Simulation summary

gaseous SnOI2, name: diiodooxotin | ωB97M-V//ωB97X-D3(BJ) | O 2p AO contribution to the ionized MO (vertical ionization) 88 % | I 5p AO contribution to the ionized MO (vertical ionization) 8 % | r_rms (ionized orbital, vertical ionization) 1.4 Å
gas-phase dissociative ionization e⁻ + MoO(Me-amd)2 → MoO(Me-amd) + Me-amd⁺ (rearranged) + 2 e⁻, Me-amd: N,N'-dimethylacetamidinato | B2GP-PLYP-D3(BJ)//ωB97X-D3(BJ) (remark: not checked against measurements) | thermochemical reaction threshold ΔE(0 K) 13.04 eV
reaction of surface-bound TiBr2 with one hydrogen adatom to yield TiBr and HBr, both adsorbed, on the Si-terminated (210) face of TiSi (b axis shortest, a axis longest) | harmonic transition-state theory on RPBE//rev-vdW-DF2 (remark: the saddle is mainly another motion than the bond's breaking) | common logarithm of the rate constant of the forward reaction in s⁻¹ per site, at 200 °C and unit coverages -10.8 | common logarithm of the rate constant of the forward reaction in s⁻¹ per site, at 300 °C and unit coverages -6.3 | common logarithm of the rate constant of the forward reaction in s⁻¹ per site, at 400 °C and unit coverages -3.2 | 300 °C reverse rate constant per site at unit coverages, log10(k/s⁻¹) 11.1
GaN, layered hexagonal, buckling suppressed by constraint, cation-site dopants Mg (16.7%) and Zr (16.7%), stress-free, one quasi-random Ga32Mg8Zr8N48 cell | DFT-LDA (remark: the same calculation in HSE06 missed its lab check) | computed band gap (counting any defect levels) 1.31 eV
CaF2 in Fm-3m, interstitial H, in its lowest form at each charge | HSE06 hybrid DFT (remark: not checked against measurements) | ΔE_form at ε_vol = -1.5% (hydrostatic), q = +1, EF at VBM 54 meV | ΔE_form at ε_vol = +1.5% (hydrostatic), q = +1, EF at VBM -53 meV | change in defect formation energy at -2% biaxial strain in the (001) plane, most favorable orientation, charge state +1, Fermi level at the VBM 129 meV | change in defect formation energy at +2% biaxial strain in the (001) plane, most favorable orientation, charge state +1, Fermi level at the VBM -68 meV | E_form(ε = -1%) − E_form(ε = 0), uniaxial σ ∥ [110], q = +1, EF = EV, lowest-energy orientation -10 meV | E_form(ε = +1%) − E_form(ε = 0), uniaxial σ ∥ [110], q = +1, EF = EV, lowest-energy orientation -49 meV
InGaZnO4 quenched into the amorphous state at 270 K ps⁻¹, Zn atom (bonded to 5 O at 1.98 to 2.33 Å), defect-free, quenched sample 6 | r2SCAN with semicore states (remark: such values missed their lab check; a learned potential made the glass) | ⁶⁷Zn C_Q 35.0 MHz
short-circuited Nb(110)/wurtzite Al0.67Sc0.33N(0001)/Nb(110) capacitor, 8 cation planes thick, ordered alloy with zigzag chains of the rarer cation, bcc Nb strained to fit the film, abrupt single-domain model | LDA on r2SCAN+rVV10 geometries (remark: not checked against measurements; the electrode is strained by up to 5.1%) | out-of-plane electric field in the film (negative when opposite to the polarization) 0.4 MV/cm
Pb2Y in Cmcm, r2SCAN structure, axes c < a < b | r2SCAN with spin–orbit coupling | specific Sharvin conductance, (111) plane 0.449 ×10¹⁵ S/m²
(110) silicon with a nitrided SiO2 dielectric, O atom (bonded to 2 Si at 1.64 to 1.65 Å with an angle of 127°; 6.1 Å into the amorphous SiO2 from the interface) in a stack | PBEsol ΔSCF on HSE06 geometries (remark: atoms' shifts narrowly missed their lab check; one small model of the interface) | O 1s chemical shift from the average binding energy in the bulk-like region of the amorphous SiO2 0.00 eV | O 1s binding-energy shift in the initial-state approximation, referenced to the mean line inside the amorphous SiO2 layer 0.08 eV | final-state screening component of the O 1s XPS shift from the mean line in the bulk-like region of the amorphous SiO2 -0.08 eV
perovskite CaTiO3 with 5 Hf for Ti in 8 formula units, one quasi-random cell, stress-free, space group P1 | r2SCAN+rVV10 (remark: not checked against measurements) | O character of the VBM 0.94 | Hf character of the VBM 0.05 | normalized projection of the CBM onto Ti atoms 0.84 | normalized projection of the CBM onto O atoms 0.08 | normalized projection of the CBM onto Hf atoms 0.06
gas-phase DEA reaction MoO2I2 + e⁻ → MoOI2⁻ + O | PBE0-D3(BJ)//ωB97X-D3(BJ) (remark: not checked against measurements) | thermochemical reaction threshold ΔE(0 K) 3.61 eV
bare Ru(0001) surface, band of the antisymmetric C-H stretch of CH3 bonded to C (2 modes per cell) at the reacting site after the step EtSH → SEt* + H* (EtSH dissociates at a bond to H), 1.0 nm² cell | rev-vdW-DF2 (remark: the product may have lower forms) | d_avg of the bonds involved in the stretching mode 1.102 Å
aluminum antimonide, B_i, with the pure elements as reservoirs | rev-vdW-DF2 with HSE06 band edges (remark: a lower state may be missing; the guest may have taken a host atom's site; not checked against measurements) | E_form (EF at midgap) 3.80 eV | preferred defect charge q with the electron chemical potential at mid-gap 1 e
Sn-substituted (112)[1-10] STGB (Mo site) of C11b MoSi2, 2.44 solute atoms per nm² | LAK + Landauer transport (remark: the same calculation in r2SCAN missed its lab check on pure metals' clean boundaries; may not be converged; sensitive to the cell, as the crystal has few channels) | RA_doped − RA_clean -4.4 fΩ m² | resistance-area product 11.9 fΩ m² | 1 − T̄ (T̄ = mean electron transmission probability) 58.1 % | ballistic Landauer conductance per unit area 0.04870 ×10¹⁵ S/m²
reaction CoCp2* + O* → Co(cyclo[CCHCHCHCH])(Cp)* + OH* on Co(0001) | harmonic transition-state theory on rev-vdW-DF2 (remark: this method missed its lab check on barriers) | common logarithm of the rate constant of the forward reaction in s⁻¹ per site, at 200 °C and unit coverages 5.3 | common logarithm of the rate constant of the forward reaction in s⁻¹ per site, at 300 °C and unit coverages 6.5 | common logarithm of the rate constant of the forward reaction in s⁻¹ per site, at 400 °C and unit coverages 7.4 | 300 °C reverse rate constant per site at unit coverages, log10(k/s⁻¹) -5.1
ScPdSn in P-62c, r2SCAN structure | DFT (PBEsol) | specific Sharvin conductance, (0001) plane 0.283 ×10¹⁵ S/m² | specific Sharvin conductance, (10-10) plane 0.119 ×10¹⁵ S/m² | specific Sharvin conductance, (11-20) plane 0.118 ×10¹⁵ S/m² | specific Sharvin conductance, (10-11) plane 0.214 ×10¹⁵ S/m²
the gas-phase oxidative addition CoCp(CO) + HCl → CoHCpCl(CO) | collision-limit rate theory on ωB97M-V//ωB97X-D3(BJ) (remark: this method missed its lab check on rates; no saddle was found, and the real rate may be far lower; a species has a lower, rearranged form; one step's saddle wasn't found in DFT; needs a change of spin, so may be far slower; may be far slower at low pressure) | log10 of the upper-bound rate coefficient in cm³/(molecule·s) at the high-pressure limit (HPL) for the singlet route at 100 °C -9.4 | log10 of the upper-bound rate coefficient in cm³/(molecule·s) at the high-pressure limit (HPL) for the singlet route at 200 °C -9.6 | log10 of the upper-bound rate coefficient in cm³/(molecule·s) at the high-pressure limit (HPL) for the singlet route at 300 °C -10.0 | log10 of the upper-bound rate coefficient in cm³/(molecule·s) at the high-pressure limit (HPL) for the singlet route at 400 °C -10.5
layer of Cl adatoms on Si-terminated IrSi (011) (axes b < a < c), 1.57 nm² cell | rev-vdW-DF2 | work function at an adsorbate density of 6.4 nm⁻² 6.00 eV | Bader net charge per adsorbed species (mean) at 6.4/nm² -0.62 e | work function at an adsorbate density of 7.6 nm⁻² 5.96 eV | Bader net charge per adsorbed species (mean) at 7.6/nm² -0.57 e | work function at an adsorbate density of 8.9 nm⁻² 5.97 eV | Bader net charge per adsorbed species (mean) at 8.9/nm² -0.54 e
beta-silicon nitride, C_N, 2c (on the threefold axis) N site, neutral, 1 unpaired electron, 1e20 defects/cm³, 300 K, relaxation-time approximation | HSE06 (partly with r2SCAN force constants) + T-matrix and Boltzmann transport (remark: the same calculation in r2SCAN missed its lab check; leaves out scattering by the defect's spin or reorientation; this method makes the pure crystal's conductivity far too high) | frequency below which phonons carry 50% of the heat 4.7 THz | mean free path below which phonons carry 50% of the heat 270 nm
La/Al co-doped Hf0.5Zr0.5O2 (6.25/6.25 cat.%, antipolar o-phase, Pbca) with 3.12% of its O sites vacant for charge balance, stress-free, one quasi-random Hf14Zr14La2Al2O62 cell | r2SCAN+rVV10 (remark: not checked against measurements) | computed band gap (counting any defect levels) 4.14 eV
the Ta-terminated rock-salt TaN(111) / fcc Ir(111) junction, listed from the bottom up, matched at 3:4 surface cells, strained by up to 0.5%, each crystal's close-packed rows turned from the last one's by 30° | RPBE (remark: the same calculation in r2SCAN missed its lab check; an idealized interface) | adhesion work Wa of Ir on underlying TaN 5.29 J/m²
amorphous indium gallium zinc oxide with an atomic ratio of In:Ga:Zn = 5:1:6, O atom (of a hydroxyl; neighbours Zn at 1.98 Å (which has 3 O), In at 2.21 Å (6 O), In at 2.23 Å (6 O); H at 1.015 Å; 1.01 Å from the defect) at an O vacancy holding two H (charge +2; as one H on metal and a hydroxyl; the missing O was bonded to 1 In, 1 Ga and 1 Zn; nearest metals Zn at 1.7 Å, Ga at 2.0 Å, In at 2.8 Å, Zn at 3.3 Å and Zn at 3.3 Å) | HSE06 ΔSCF on r2SCAN geometries (remark: a learned potential made the glass; without the cell's charged background, about 0.2 eV higher per unit of positive charge) | O 1s binding energy relative to the average for oxygen in the defect-free film 1.47 eV
gaseous B(OEt)2, name: diethoxoboron | ωB97X-D3(BJ) | Hirshfeld partial charge on boron 0.15 e | Hirshfeld charge on each ethoxo ligand -0.07 e | Hirshfeld spin on B 0.77 | lowest Hirshfeld spin population on one ethoxo ligand 0.10 | highest Hirshfeld spin population on one ethoxo ligand 0.14
reaction Cu(iPr-amd)* + H* → Cu* + HiPr-amd* on Al-terminated θ-CuAl2(001), HiPr-amd: N,N'-diisopropylacetamidine, iPr-amd: N,N'-diisopropylacetamidinate | RPBE//rev-vdW-DF2 (remark: the saddle is only one stage's, and another may be higher; DFT didn't follow the whole path) | energy barrier measured from the isolated adsorbed reactants 1.48 eV
O atom adsorbed on Mo(110) at a Si precoverage of 16.9 nm⁻², 1.12 nm² cell | rev-vdW-DF2 (remark: this method missed its lab check on clean surfaces; the surface itself rearranges; the layer rearranges into a higher form than its reference, and a lower one may exist) | formation energy w.r.t. H2O(g) + H2(g) -1.06 eV | E_ads − E_ads(clean surface), positive if weaker 0.77 eV
the reaction Al(CH3CH(CH2)CH3)(Cp)* → Al(Cp)* + CH3CH(CH2)CH3* on Al/Ir-terminated IrAl(110) | RPBE//rev-vdW-DF2 (remark: this method puts whole depositions too far uphill) | energy change of the surface reaction, each species adsorbed on its own -0.09 eV
amorphous In-Ga-Zn oxide (In:Ga:Zn = 1:1:2), Zn atom (with a share of the trapped electrons; neighbours O at 2.01, 2.15 and 2.22 Å; nearest metal Ga at 2.45 Å; 1.81 Å from the defect) at an O vacancy (charge 0; the missing O was bonded to 1 In, 1 Ga and 2 Zn; nearest metals Zn at 1.8 Å, Ga at 2.1 Å, In at 2.5 Å, Zn at 2.6 Å and Zn at 2.9 Å) | r2SCAN meta-GGA (remark: a learned potential made the glass) | gain ΔNs in sphere-integrated s-state occupation, referenced to the same atom in the defect-free system 0.11
a free-standing (112) film of 8 cation layers cut from tetragonal (P42/nmc) Hf0.5Zr0.5O2, indexed on a 3.6 × 3.6 × 5.2 Å cell, Hf and Zr in alternate planes, with 2 H2O taken up on each face per 37 Å² cell | one-shot HSE06 on r2SCAN+rVV10 orbitals and geometries (remark: not checked against measurements; it may have no barrier to the lower form; sensitive to the arrangement of H; only metastable; the k-mesh can miss a band edge) | electron affinity measured from the bulk EC to the mean of the two surface vacuum levels 1.80 eV
ZrO2 (polar orthorhombic, No. 29) doped with Sc and Ta on 12.5% and 12.5% of the cation sites respectively, stress-free, one quasi-random Zr24Sc4Ta4O64 cell | r2SCAN+rVV10 | mean net Bader charge of Sc 2.13 e | mean net Bader charge of Zr 2.69 e | mean net Bader charge of Ta 3.04 e | mean net Bader charge of O -1.33 e
clean TiN(100), MoCl5 adsorbed on a full inhibitor layer of butyltrihydroxysilane (bound by Si(nBu)(OH)3 → SiC4H11O3* + ½ H2; 5.6 per nm²), less one molecule per cell,, 1.78 nm² cell | r2SCAN+rVV10 (remark: not checked against measurements; the adsorbed precursor is ionized, so this holds only at about one per cell) | molecular E_ads, negative for exothermic adsorption -1.57 eV
CH3CH(O)CHN(CH2)CH2* on Si-terminated NiSi2(111) | rev-vdW-DF2 | nearest surface Si distance from adsorbate C 1.99 Å | nearest surface Si distance from adsorbate O 1.69 Å | longest intra-adsorbate C-N bond length 1.45 Å | longest C-C bond length in the adsorbate 1.56 Å | C–O bond length in the adsorbate 1.44 Å
Si(100)-(2×1):F with one F on each dimer atom, etch step (*Si)2(*SiF)Si• + CCl4(g) → (*Si)2(*SiF)SiCl + CCl3(g) (the dangling bond taking Cl from CCl4), 1.18 nm² cell | r2SCAN+rVV10 | zero-point energy correction to the pre-reaction adsorption energy 0.01 eV | change in zero-point energy from the separated reactants to the separated products -0.01 eV